Computed values

- PdNi6Ge4 in P3m1: DFT-PBEsol near-Fermi-level density of states (DOS, window half-width ≈ 0.4 eV) 0.564 states/eV per atom
- Ge4Si7C in Pm: DFT-r2SCAN near-Fermi-level density of states (DOS, window half-width ≈ 0.4 eV) 0.056 states/eV per atom
- Pb3Si3C8 in R3m, on the lattice of Ge3Si3C8: DFT-r2SCAN (remark: doubtful: the average over energy may be far from the value at the Fermi level itself, and can even change the other way) near-Fermi-level density of states (DOS, window half-width ≈ 0.4 eV) 0.074 states/eV per atom
- TaV2Rh3Ni6 in C2/m, +4.5% biaxial strain in the (100) plane: DFT-r2SCAN near-Fermi-level density of states (DOS, window half-width ≈ 0.4 eV) 0.943 states/eV per atom, energy difference ΔE with respect to the unstrained lattice 65.29 meV atom⁻¹, mean biaxial stress (tension positive) 17.47 GPa